Simulation summary

GGA-PBEsol predicts that ZrWO4 (zirconium tungsten oxide) (space group Pc) (remark: doubtful: the cell and its end members may not have kept one structure) has a mixing energy relative to ZrO2 and WO2 in the P21/c structure of 53.69 meV/atom.